First-principles data

At the MACE-MPA-0 (machine-learned potential) level, Mn2FeNi (P4/mmm) (-1.5% uniaxial deformation along [110]) shows an energy relative to the unstrained cell of 0.844 meV/atom and a uniaxial stress, positive in tension of -1.406 GPa.

According to MACE-MPA-0+D3(BJ) (machine-learned potential), aktashite (Cu6Hg3As4S12) (+1.5% uniaxial deformation along [0001]) has an energy relative to the unstrained cell of 1.001 meV/atom and a uniaxial stress, positive in tension of 1.072 GPa.